DFT results

According to DFT (PBEsol), Mn2AlGaGe2 [Imma] has a volume per atom of 14.4 Å3/atom.
At the HSE12s level, rutile VO2 [P42/mnm] shows a maximum local spin moment of 0.890 μ_B.
According to r2SCAN+D3(BJ)-ATM, the (010) surface of La2ScTiO6 [P21/c] (11.3 Å film) has a maximum local spin moment of 0.659 μ_B.
According to HSE06 hybrid DFT, the (110) GaIn$_{3}$Mg$_{4}$ surface [#123] (t$_{film}$ = 11.3 Å) (remark: doubtful: it includes the strain energy of another functional's geometry) has a surface formation energy of 0.65 J m-2.